Compound & Symmetry & Case & Functional & Average nearest-neighbor distance around S (CN = 6) [Å] & Average nearest-neighbor distance around Te (CN = 6) [Å] \\
\hline
monoclinic Pb4TeSSe2 & P21/m, #11 & 2 + 2 superlattice & PBEsol & 2.983 & 3.175 \\